Calculated properties

When orthorhombic B6 Cr2 Pa1 (#71) is calculated with DFT (r2SCAN), the bandwidth of hyperbolic dispersion is 0.00 eV and the mean ε2 over 800–2500 nm (interband only, no Drude term) is 43.

When tetragonal Au3 Ge4 Rh1 Sr2 (#115) is calculated with DFT (r2SCAN), the bandwidth of hyperbolic dispersion is 0.00 eV and the mean ε2 over 800–2500 nm (interband only, no Drude term) is 32.

We ran DFT (r2SCAN) on orthorhombic Hf1 Rh8 Sb2 (#71) and found that its bandwidth of hyperbolic dispersion is 0.00 eV and its mean ε2 over 800–2500 nm (interband only, no Drude term) is 59.

We ran DFT (r2SCAN) on orthorhombic Cu5 Ga5 Y2 (#47) and found that its bandwidth of hyperbolic dispersion is 0.00 eV and its mean ε2 over 800–2500 nm (interband only, no Drude term) is 29.